DFT results

Within DFT (r2SCAN), Ga4CaO7 [C2/c, no. 15] is found to have a rms displacement along one axis at 298 K (Ca) of 0.089 Å, a rms displacement along one axis at 298 K (Ga) of 0.079 Å and a rms displacement along one axis at 298 K (O) of 0.098 Å. Within DFT (r2SCAN), Al3Cu2 [P-3m1, no. 164] is found to have a rms displacement along one axis at 298 K (Cu) of 0.085 Å and a rms displacement along one axis at 298 K (Al) of 0.088 Å. Within DFT (r2SCAN), RbH2PO2 [Pnma] is found to have a rms displacement along one axis at 298 K (Rb) of 0.178 Å, a rms displacement along one axis at 298 K (H) of 0.315 Å, a rms displacement along one axis at 298 K (P) of 0.189 Å and a rms displacement along one axis at 298 K (O) of 0.209 Å. Within DFT (r2SCAN), MnGa2S4 (manganese thiogallate) [I-4, no. 82] is found to have a rms displacement along one axis at 298 K (Mn) of 0.112 Å, a rms displacement along one axis at 298 K (Ga) of 0.101 Å and a rms displacement along one axis at 298 K (S) of 0.104 Å.